## Hg3CdTe2Se2 [No. 5]
DFT-PBEsol results
vt (polycrystal): 1.384 km/s
elastic Debye temperature θD: 147.0 K

## In3AlO4 [No. 38]
DFT-PBEsol results
vt (polycrystal): 2.171 km/s
elastic Debye temperature θD: 285.2 K